{"formula": "low-density amorphous InGaZnO4 (4.75 g/cm³)", "case": "Zn atom (bonded to 4 O; 2.26 Å from the defect) at an O vacancy (charge +2; the missing O was bonded to 2 In and 2 Zn; nearest metals Zn at 1.9 Å, Zn at 2.3 Å, In at 2.3 Å, In at 3.0 Å and Zn at 3.3 Å)", "xc": "r²SCAN", "remark": "such values missed their lab check; a learned potential made the glass; the structure isn't a minimum in HSE06; includes a lasting rearrangement of the glass", "⁶⁷Zn C_Q [MHz]": 37.7, "quadrupolar asymmetry parameter η_Q": 0.65}